{"formula": "YNbO4", "sg": "#119", "case": "at 12 GPa", "experiment": "YNbO4 (C2/c) at ambient pressure: optical gap = 4.3 eV (luminescence excitation spectrum)", "xc": "HSE06@PBE", "calculated bandgap [eV]": 3.9}